DFT results

With r2SCAN meta-GGA, we obtain for CaMg3 in P6_3/mmc, hexagonal an electronic DOS in a window of about ±0.2 eV centered on the Fermi energy of 0.495 states/eV per atom. Calculations on Ga3Al2P2Sb3 in R3m (-0.5% biaxial strain in the (0001) plane) with HSE06 hybrid DFT yield a cell volume per atom of 25.2 Å^3/atom.